DFT results

FeSi2Zr6 (space group P31m), v_Zr (q = 0) center (14-fold site), 27-atom supercell, elemental reference states; HSE06 hybrid DFT (remark: doubtful: it includes the strain energy of another functional's geometry); E_f: 2.53 eV
SnSi5CGe5 (space group Pmm2), neutral Si vacancy (site 2 of 5), 48-atom cell, from the pure elements; r2SCAN meta-GGA; E_f: 2.65 eV
Ge3Sn (space group I-42d), H_i (q = 0) center, 32-site supercell, μ_Ge at the Ge-rich limit; GGA-PBEsol; E_f: 1.21 eV
N4Ti3Zr5 (space group Pmm2), O_i (q = 0) center, 36-atom supercell, elemental reference states; DFT-LDA (remark: doubtful: it includes the strain energy of another functional's geometry); E_f: -5.45 eV
Ga2GeMg3O8 (space group Cm), v_O (q = 0) center (site 1 of 8), 28-atom supercell, elemental reference states; r2SCAN meta-GGA; E_f: 4.77 eV
BrLa5Sn3 (space group P6_3/mcm), v_La (q = 0) center (7-fold site), 36-atom supercell, elemental reference states; r2SCAN meta-GGA; E_f: 2.21 eV
GeS3Se3Sn2 (space group P3m1), Sn_i (q = 0) center, 36-atom supercell, elemental reference states; optB86b-vdW (remark: doubtful: it includes the strain energy of another functional's geometry); E_f: -0.61 eV
Au2MgSc (space group P6_3/mmc), Mg_Sc (q = 0) center, 32-atom supercell, elemental reference states; r2SCAN+SOC (remark: doubtful: it includes the strain energy of another functional's geometry); E_f: 0.98 eV
Ag4Al3 (space group R3), H_i (q = 0) center, 28-site supercell, μ_Ag at the Ag-rich limit; HSE06 hybrid DFT (remark: doubtful: it includes the strain energy of another functional's geometry); E_f: 0.86 eV
Ga3Al5As8 (space group Pmm2), neutral Ga-on-Al antisite (site 2 of 4), 64-atom cell, from the pure elements; GGA-PBEsol; E_f: 0.26 eV
Ba3O6Zr2 (space group I4/mmm), O_i (q = 0) center, 33-atom supercell, elemental reference states; r2SCAN meta-GGA (remark: doubtful: two programs disagree under PBEsol); E_f: -4.11 eV
AlNi6Te2 (space group Cm), Te_i (q = 0) center, 36-atom supercell, elemental reference states; r2SCAN meta-GGA; E_f: 2.72 eV
Al16Ru7Ti6 (space group Fm-3m), v_Al (q = 0) center (13-fold site), 29-atom supercell, elemental reference states; r2SCAN meta-GGA; E_f: 2.72 eV
Y3ScO6 (space group Cmc21), neutral Sc-on-Y antisite (6-fold site), 40-atom cell, from the pure elements; SevenNet-l3i5 (machine-learned potential); E_f: 0.27 eV
Ta3NbCo12 (space group P-6m2), neutral Ta-on-Co antisite (next to 8 Co, 1 Nb and 3 Ta), 48-atom cell, from the pure elements; r2SCAN+rVV10 (remark: doubtful: the cells may be in different spin or electronic states, so their differences needn't come from the stated change); E_f: 1.18 eV
CGaHf2 (space group R3m), Hf_Ga (q = 0) center, 28-atom supercell, elemental reference states; r2SCAN meta-GGA; E_f: 1.99 eV